DFT results

MACE-MPA-0 (machine-learned potential) predicts that a neutral O monovacancy (V_O) (7-fold site) in K2PdO2 in Cmc21, #36 (30-atom simulation cell, with respect to the elemental phases) has a defect formation energy of 3.42 eV.
r2SCAN gives a neutral O interstitial in Ga7AlAs2Sb6 in Cm (32-atom cell, from the pure elements) a defect formation energy of -2.00 eV.